Calculated properties

Formula	System	Functional	Remark	O K-edge absorption cross section at the 1st of 5 peaks [Mb]	Maximum cross-section σ$_{max}$ of O K-edge absorption peak 2 of 5 [Mb]	Photoabsorption cross-section σ at the 3rd of 5 O K-edge peaks [Mb]	σ$_{abs}$ at the 4th of 5 O K-edge maxima [Mb]	σ$_{abs}$ at the 5th of 5 O K-edge maxima [Mb]
underdense amorphous InGaZnO$_4$ of density 4.75 g/cm³	O atom (neighbours Zn at 1.87 Å (which has 3 O), In at 2.09 Å (5 O), In at 2.10 Å (5 O)), defect-free, melt-quenched sample 4, broadened by 1 eV, energy scale aligned to the experimental peak of ZnO	r²SCAN with half a core hole	not checked against measurements; a learned potential made the glass	0.86	0.88	0.67	0.74	0.75